Within AFQMC on cohesion (against r²SCAN), alpha-BeSO4 is found to have a correction by AFQMC to the cohesive energy of -0.08 eV per atom.